formula, symmetry, theory, "near-Fermi-level density of states (DOS, window half-width ≈ 0.4 eV) [states/eV per atom]"
Lu3Ni2PdPb3, P-62m, DFT-LDA, 0.464
TaMo, I4/mmm, r²SCAN+SOC, 0.649